Computed values

## NaLiNb2O6 (R3), neutral Na-on-Li antisite defect, 40 atoms/cell
DFT (LDA) results
mean outward displacement of first-shell atoms from the defect site: 0.079 Å
max. displacement of host atoms: 0.103 Å

## chromium monoarsenide (CrAs) (Pnma), (010) facet, 7.2 Å slab
DFT-PBE results
workfunction: 4.7 eV

## In3PAs2(010) surface (Imm2), 12.7 Å slab
DFT (LDA) results
valence band maximum below the vacuum level: 5.1 eV

## silver(I) chloride (AgCl), slab model of the (001) surface, thickness of about 11 Å, with substitution of the outermost Ag by K
DFT-PBEsol results
remark: doubtful
valence band maximum below the vacuum level: 3.0 eV

## FeCoAs2 (Pmn21)
DFT-PBEsol results
volume: 13 Å^3/atom

## BN (P-6m2)
GLLB-SC results
me*: 0.82 m₀

## SnSi7Ge3C5 (Cm)
DFT (r2SCAN) results
calculated bandgap energy: 0.0 eV

## Sc3InN4 (R-3m), O substituting for N (next to 3 In and 3 Sc), 25% O
DFT-PBEsol results
calculated widest band gap in the vicinity of the Fermi level: 0.953 eV
calculated occupied-unoccupied gap: 0.000 eV

## copper(II) telluride (CuTe), 2D form
DFT (LDA) results
electronic DOS in a window of about ±0.4 eV centered on the Fermi energy: 0.336 states/eV per atom

## TaWS3Se (P3m1), Sb at the S position (site 3 of 6), 5.56% Sb doping
rev-vdW-DF2 results
electronic DOS in a window of about ±0.4 eV centered on the Fermi energy: 0.362 states/eV per atom

## ordered AlP0.75Sb0.25(11-20) surface (R3m), 6.0 Å slab
DFT (r2SCAN) results
CBM depth below vacuum: 5.2 eV

## MgZr2O5(001) surface (Cmcm), 10.4 Å slab
DFT-PBEsol results
valence band maximum below the vacuum level: 5.4 eV

## TaSnSe4 (P2/m)
DFT (LDA) results
N(EF): 0.509 states/eV per atom

## TiNbO4(100) surface (I-4m2), 5.9 Å slab
DFT-PBE results
workfunction: 3.7 eV

## RuCo6 (C2/m)
DFT-PBEsol results
shortest interatomic distance: 2.419 Å

## SrCaTi2O6 (Fm-3m)
AM05+U results
bulk modulus B0: 179 GPa